the perovskite polymorph of NaTaO3 ((001) film at +3% biaxial strain, space group Cc, pseudocubic axes a ≤ b, single domain at 0 K and fixed strain) was studied in r2SCAN+rVV10 with PBEsol's Born charges and ε∞ (remark: this method missed its lab check; the field probably drives it into or near another form; the cell is polar, so this may be a frozen ferroelectric's response; r2SCAN+rVV10 missed a lab check of how strain shifts anatase's soft mode; the soft mode is very sensitive to the pseudopotentials), where its field-induced polarization perpendicular to the film at 1 MV/cm, for the softer field polarity equals 7.07 μC/cm² and its out-of-plane energy storage density at 1 MV/cm (softer polarity) equals 3.46 J/cm³. rutile TiO2 with 1 Si for Ti in 8 formula units ((110) film clamped to the lattice of SnO2, space group P1, the ideal rutile cell's axes a ≤ b, single domain at 0 K and fixed strain) was studied in GGA-PBEsol (remark: the same calculation in r2SCAN+rVV10 missed its lab check; for one orientation of the dopants; the cell is polar, so this may be a frozen ferroelectric's response; r2SCAN+rVV10 missed a lab check of how strain shifts anatase's soft mode; undoped rutile TiO2 comes out much too soft), where its field-induced polarization perpendicular to the film at 1 MV/cm, for the softer field polarity equals 3.09 μC/cm² and its out-of-plane energy storage density at 1 MV/cm (softer polarity) equals 1.54 J/cm³. the perovskite polymorph of BaTiO3 ((110) film clamped to the lattice of SrRuO3, space group Amm2, pseudocubic axes a ≤ b, single domain at 0 K and fixed strain) was studied in GGA-PBEsol (remark: the same calculation in r2SCAN+rVV10 missed its lab check; the cell is polar, so this may be a frozen ferroelectric's response; r2SCAN+rVV10 missed a lab check of how strain shifts anatase's soft mode), where its field-induced polarization perpendicular to the film at 1 MV/cm, for the softer field polarity equals 3.93 μC/cm² and its out-of-plane energy storage density at 1 MV/cm (softer polarity) equals 2.03 J/cm³. rutile TiO2 with 1 Ti replaced by Mg and 1 oxygen vacancy in a supercell of 8 formula units (lowest-energy config. found, (001) film, -2% biaxial strain, SG Cm, ideal rutile axes a ≤ b, single-domain, 0 K, const. strain) was studied in GGA-PBEsol (remark: the same calculation in r2SCAN+rVV10 missed its lab check; the cell is polar, so this may be a frozen ferroelectric's response; r2SCAN+rVV10 missed a lab check of how strain shifts anatase's soft mode; undoped rutile TiO2 comes out much too soft), where its field-induced polarization perpendicular to the film at 1 MV/cm, for the softer field polarity equals 9.31 μC/cm² and its out-of-plane energy storage density at 1 MV/cm (softer polarity) equals 4.55 J/cm³. perovskite-type SrTiO3 in which hafnium replaces 1 of the titanium atoms in 4 formula units (fully strained (001) film on LaNiO3, space group P4, axes a_pc ≤ b_pc, single domain, T = 0 K, fixed strain) was studied in LDA (remark: the same calculation in r2SCAN+rVV10 missed its lab check; for one orientation of the dopants; the cell is polar, so this may be a frozen ferroelectric's response; r2SCAN+rVV10 missed a lab check of how strain shifts anatase's soft mode; omits the quantum motion that keeps real SrTiO3 non-polar), where its field-induced polarization perpendicular to the film at 1 MV/cm, for the softer field polarity equals 3.57 μC/cm² and its out-of-plane energy storage density at 1 MV/cm (softer polarity) equals 1.81 J/cm³. Within r2SCAN+rVV10 with PBEsol's Born charges and ε∞, rutile TiO2 with 1 Ti replaced by Mg and 1 oxygen vacancy in a supercell of 8 formula units (lowest-energy configuration found, (110) film epitaxially strained to MoO2, space group P1, ideal rutile axes with a ≤ b, single domain at 0 K and constant strain) (remark: this method missed its lab check; for one orientation of the dopants; the cell is polar, so this may be a frozen ferroelectric's response; r2SCAN+rVV10 missed a lab check of how strain shifts anatase's soft mode; undoped rutile TiO2 comes out much too soft) is found to have a field-induced polarization perpendicular to the film at 1 MV/cm, for the softer field polarity of 3.38 μC/cm² and an out-of-plane energy storage density at 1 MV/cm (softer polarity) of 1.70 J/cm³. the perovskite polymorph of CaZrO3 ((001) film at +3% biaxial strain, space group Cc, pseudocubic axes a ≤ b, single domain at 0 K and fixed strain) was studied in LDA (remark: not checked against measurements; r2SCAN+rVV10 missed a lab check of how strain shifts anatase's soft mode), where its field-induced polarization perpendicular to the film at 1 MV/cm, for the softer field polarity equals 1.66 μC/cm² and its out-of-plane energy storage density at 1 MV/cm (softer polarity) equals 0.83 J/cm³. Within r2SCAN+rVV10 with PBEsol's Born charges and ε∞, rutile TiO2 with 1 Al for Ti and 1 F for O in 8 formula units (lowest arrangement found, (110) film at 0% biaxial strain, space group Cm, the ideal rutile cell's axes a ≤ b, single domain at 0 K and fixed strain) (remark: this method missed its lab check; the field probably drives it into or near another form; the cell is polar, so this may be a frozen ferroelectric's response; r2SCAN+rVV10 missed a lab check of how strain shifts anatase's soft mode; undoped rutile TiO2 comes out much too soft) is found to have a field-induced polarization perpendicular to the film at 1 MV/cm, for the softer field polarity of 16.52 μC/cm² and an out-of-plane energy storage density at 1 MV/cm (softer polarity) of 9.46 J/cm³. perovskite-type SrTiO3 in which calcium replaces 4 of the strontium atoms in 8 formula units (one quasi-random cell, (001) film clamped to the lattice of LaNiO3, space group Pm, pseudocubic axes a ≤ b, single domain at 0 K and fixed strain) was studied in GGA-PBEsol (remark: the same calculation in r2SCAN+rVV10 missed its lab check; the perovskite cell's tilts and polarity may come from its cation order; for one orientation of the dopants; the cell is polar, so this may be a frozen ferroelectric's response; r2SCAN+rVV10 missed a lab check of how strain shifts anatase's soft mode; omits the quantum motion that keeps real SrTiO3 non-polar), where its field-induced polarization perpendicular to the film at 1 MV/cm, for the softer field polarity equals 4.37 μC/cm² and its out-of-plane energy storage density at 1 MV/cm (softer polarity) equals 2.28 J/cm³. rutile TiO2 with 1 Ti replaced by Al and 1 O by F in a supercell of 8 formula units (lowest-energy configuration found, (110) film epitaxially strained to SnO2, space group P1, ideal rutile axes with a ≤ b, single domain at 0 K and constant strain) was studied in LDA (remark: the same calculation in r2SCAN+rVV10 missed its lab check; the cell is polar, so this may be a frozen ferroelectric's response; r2SCAN+rVV10 missed a lab check of how strain shifts anatase's soft mode; undoped rutile TiO2 comes out much too soft), where its field-induced polarization perpendicular to the film at 1 MV/cm, for the softer field polarity equals 3.33 μC/cm² and its out-of-plane energy storage density at 1 MV/cm (softer polarity) equals 1.69 J/cm³. rutile TiO2 with 1 Al for Ti and 1 interstitial H in 8 formula units (lowest arrangement found, (101) film clamped to the lattice of SnO2, space group P1, the ideal rutile cell's axes, single domain at 0 K and fixed strain) was studied in GGA-PBEsol (remark: the same calculation in r2SCAN+rVV10 missed its lab check; for one orientation of the dopants; the cell is polar, so this may be a frozen ferroelectric's response; r2SCAN+rVV10 missed a lab check of how strain shifts anatase's soft mode; undoped rutile TiO2 comes out much too soft), where its field-induced polarization perpendicular to the film at 1 MV/cm, for the softer field polarity equals 5.85 μC/cm² and its out-of-plane energy storage density at 1 MV/cm (softer polarity) equals 2.93 J/cm³. Within r2SCAN+rVV10 with PBEsol's Born charges and ε∞, perovskite-type SrTiO3 in which barium replaces 1 of the strontium atoms in 4 formula units ((001) film at 0% biaxial strain, space group Pm, pseudocubic axes a ≤ b, single domain at 0 K and fixed strain) (remark: this method missed its lab check; for one orientation of the dopants; seems to include a switch that may be irreversible; the cell is polar, so this may be a frozen ferroelectric's response; r2SCAN+rVV10 missed a lab check of how strain shifts anatase's soft mode; omits the quantum motion that keeps real SrTiO3 non-polar) is found to have a field-induced polarization perpendicular to the film at 1 MV/cm, for the softer field polarity of 34.52 μC/cm² and an out-of-plane energy storage density at 1 MV/cm (softer polarity) of 4.00 J/cm³. rutile TiO2 with 2 Ti replaced by Sc and 1 oxygen vacancy in a supercell of 8 formula units (lowest in energy of the configurations sampled, (110) film fully strained on MoO2, Cm structure, undistorted rutile axes a ≤ b, monodomain at 0 K with strain held fixed) was studied in LDA (remark: the same calculation in r2SCAN+rVV10 missed its lab check; for one orientation of the dopants; r2SCAN+rVV10 missed a lab check of how strain shifts anatase's soft mode; undoped rutile TiO2 comes out much too soft), where its field-induced polarization perpendicular to the film at 1 MV/cm, for the softer field polarity equals 0.86 μC/cm² and its out-of-plane energy storage density at 1 MV/cm (softer polarity) equals 0.43 J/cm³. Within GGA-PBEsol, Zr-doped rutile TiO2 (1 Zr replacing Ti in 8 formula units) (single-domain pseudomorphic (101) film on SnO2, P1 symmetry, referred to the ideal rutile axes, at constant strain and 0 K) (remark: the same calculation in r2SCAN+rVV10 missed its lab check; for one orientation of the dopants; the cell is polar, so this may be a frozen ferroelectric's response; r2SCAN+rVV10 missed a lab check of how strain shifts anatase's soft mode; undoped rutile TiO2 comes out much too soft) is found to have a field-induced polarization perpendicular to the film at 1 MV/cm, for the softer field polarity of 11.26 μC/cm² and an out-of-plane energy storage density at 1 MV/cm (softer polarity) of 5.61 J/cm³. rs-MgO (16-f.u. supercell, 2 Mg replaced with Be) (one quasi-random cell, (001) film at -2% biaxial strain, space group P1, pseudocubic axes a ≤ b, single domain at 0 K and fixed strain) was studied in r2SCAN+rVV10 with PBEsol's Born charges and ε∞ (remark: not checked against measurements; r2SCAN+rVV10 missed a lab check of how strain shifts anatase's soft mode; r2SCAN+rVV10 misses the rise in permittivity seen in real (Be,Mg)O films), where its field-induced polarization perpendicular to the film at 1 MV/cm, for the softer field polarity equals 0.91 μC/cm² and its out-of-plane energy storage density at 1 MV/cm (softer polarity) equals 0.45 J/cm³. Within LDA, perovskite-type SrTiO3 in which barium replaces 3 of the strontium atoms in 4 formula units (lowest arrangement found, (110) film at 0% biaxial strain, space group Pm, pseudocubic axes a ≤ b, single domain at 0 K and fixed strain) (remark: the same calculation in r2SCAN+rVV10 missed its lab check; for one orientation of the dopants; seems to include a switch that may be irreversible; the cell is polar, so this may be a frozen ferroelectric's response; r2SCAN+rVV10 missed a lab check of how strain shifts anatase's soft mode; omits the quantum motion that keeps real SrTiO3 non-polar) is found to have a field-induced polarization perpendicular to the film at 1 MV/cm, for the softer field polarity of 48.80 μC/cm² and an out-of-plane energy storage density at 1 MV/cm (softer polarity) of 4.31 J/cm³. perovskite-type SrTiO3 in which zirconium replaces 1 of the titanium atoms in 4 formula units ((001) epilayer with -1% strain along both in-plane directions, space group P1, referred to pseudocubic axes a ≤ b, monodomain, constant strain, 0 K) was studied in GGA-PBEsol (remark: the same calculation in r2SCAN+rVV10 missed its lab check; for one orientation of the dopants; the cell is polar, so this may be a frozen ferroelectric's response; its symmetry isn't settled; r2SCAN+rVV10 missed a lab check of how strain shifts anatase's soft mode; omits the quantum motion that keeps real SrTiO3 non-polar), where its field-induced polarization perpendicular to the film at 1 MV/cm, for the softer field polarity equals 4.42 μC/cm² and its out-of-plane energy storage density at 1 MV/cm (softer polarity) equals 2.23 J/cm³. rutile TiO2 with 2 Al for Ti and 1 O vacancy in 16 formula units (lowest arrangement found, (100) film at -1% biaxial strain, space group Cm, the ideal rutile cell's axes, single domain at 0 K and fixed strain) was studied in GGA-PBEsol (remark: the same calculation in r2SCAN+rVV10 missed its lab check; the rutile cell can't hold a distortion that may lower it; the cell is polar, so this may be a frozen ferroelectric's response; r2SCAN+rVV10 missed a lab check of how strain shifts anatase's soft mode; undoped rutile TiO2 comes out much too soft), where its field-induced polarization perpendicular to the film at 1 MV/cm, for the softer field polarity equals 9.44 μC/cm² and its out-of-plane energy storage density at 1 MV/cm (softer polarity) equals 4.20 J/cm³. Within r2SCAN+rVV10 with PBEsol's Born charges and ε∞, perovskite SrTiO3 with 4 Ba for Sr in 8 formula units (one quasi-random cell, (001) film clamped to the lattice of SrMoO3, space group Cc, pseudocubic axes a ≤ b, single domain at 0 K and fixed strain) (remark: this method missed its lab check; for one orientation of the dopants; seems to include a switch that may be irreversible; the cell is polar, so this may be a frozen ferroelectric's response; r2SCAN+rVV10 missed a lab check of how strain shifts anatase's soft mode; omits the quantum motion that keeps real SrTiO3 non-polar) is found to have a field-induced polarization perpendicular to the film at 1 MV/cm, for the softer field polarity of 32.82 μC/cm² and an out-of-plane energy storage density at 1 MV/cm (softer polarity) of 4.36 J/cm³. rutile TiO2 with 2 Ti replaced by Al and 1 oxygen vacancy in a supercell of 8 formula units (lowest arrangement found, (101) film at 0% biaxial strain, space group Cm, the ideal rutile cell's axes, single domain at 0 K and fixed strain) was studied in r2SCAN+rVV10 with PBEsol's Born charges and ε∞ (remark: this method missed its lab check; r2SCAN+rVV10 missed a lab check of how strain shifts anatase's soft mode; undoped rutile TiO2 comes out much too soft), where its field-induced polarization perpendicular to the film at 1 MV/cm, for the softer field polarity equals 5.16 μC/cm² and its out-of-plane energy storage density at 1 MV/cm (softer polarity) equals 2.56 J/cm³. perovskite BaTiO3 ((001) film clamped to the lattice of SrMoO3, space group Cm, pseudocubic axes a ≤ b, single domain at 0 K and fixed strain) was studied in GGA-PBEsol (remark: the same calculation in r2SCAN+rVV10 missed its lab check; the cell is polar, so this may be a frozen ferroelectric's response; r2SCAN+rVV10 missed a lab check of how strain shifts anatase's soft mode), where its field-induced polarization perpendicular to the film at 1 MV/cm, for the softer field polarity equals 2.94 μC/cm² and its out-of-plane energy storage density at 1 MV/cm (softer polarity) equals 1.51 J/cm³. rs-MgO (16-f.u. supercell, 1 Mg replaced with Be) ((001) film at -1% biaxial strain, space group Cm, pseudocubic axes a ≤ b, single domain at 0 K and fixed strain) was studied in LDA (remark: not checked against measurements; r2SCAN+rVV10 missed a lab check of how strain shifts anatase's soft mode; r2SCAN+rVV10 misses the rise in permittivity seen in real (Be,Mg)O films), where its field-induced polarization perpendicular to the film at 1 MV/cm, for the softer field polarity equals 0.87 μC/cm² and its out-of-plane energy storage density at 1 MV/cm (softer polarity) equals 0.44 J/cm³. the perovskite polymorph of SrTiO3 ((110) film at +1% biaxial strain, space group Cc, pseudocubic axes a ≤ b, single domain at 0 K and fixed strain) was studied in LDA (remark: the same calculation in r2SCAN+rVV10 missed its lab check; seems to include a switch that may be irreversible; the cell is polar, so this may be a frozen ferroelectric's response; r2SCAN+rVV10 missed a lab check of how strain shifts anatase's soft mode; omits the quantum motion that keeps real SrTiO3 non-polar), where its field-induced polarization perpendicular to the film at 1 MV/cm, for the softer field polarity equals 28.26 μC/cm² and its out-of-plane energy storage density at 1 MV/cm (softer polarity) equals 5.59 J/cm³. perovskite SrTiO3 with 1 Hf for Ti in 4 formula units ((001) film clamped to the lattice of SrRuO3, space group P1, pseudocubic axes a ≤ b, single domain at 0 K and fixed strain) was studied in GGA-PBEsol (remark: the same calculation in r2SCAN+rVV10 missed its lab check; functionals give different space groups; for one orientation of the dopants; the cell is polar, so this may be a frozen ferroelectric's response; r2SCAN+rVV10 missed a lab check of how strain shifts anatase's soft mode; omits the quantum motion that keeps real SrTiO3 non-polar), where its field-induced polarization perpendicular to the film at 1 MV/cm, for the softer field polarity equals 4.08 μC/cm² and its out-of-plane energy storage density at 1 MV/cm (softer polarity) equals 2.10 J/cm³.